When IrSnP (space group P21/c) is calculated with r2SCAN, the position of the reflectivity dip is 580 nm and the reflectance at the dip is 35 %.

We ran r2SCAN on BaPdRhO6 (space group P312) and found that its closest Rh–O contact distance is 1.93 angstrom, its closest Pd–O contact distance is 1.98 angstrom and its closest Ba–O contact distance is 2.66 angstrom.